PBE+D3 gives AlSbO4 (P3121) (-1.5% biaxial strain in the (0001) plane) a computed VBM–CBM gap of 2.27 eV. Measurements on unstrained TiRu (B2, Pm-3m) find a band gap of 0 eV (a metal, no gap). rSCAN predicts that TiRu (Pm-3m) (on the lattice of ZrRu) has a computed VBM–CBM gap of 0.00 eV. HSE predicts that Rb2NiF6 (Fm-3m) (+3% biaxial strain in the (001) plane) has a computed VBM–CBM gap of 4.36 eV. r²SCAN predicts that LaYTi2O6 (lanthanum yttrium titanium oxide) (Fm-3m) has a computed VBM–CBM gap of 0.00 eV.